Computed values

CdSnBr6 (R-3, #148) by r2SCAN meta-GGA => static εr 13.8
BeCdSe2 (Pmn21) by r2SCAN meta-GGA => static εr 9.4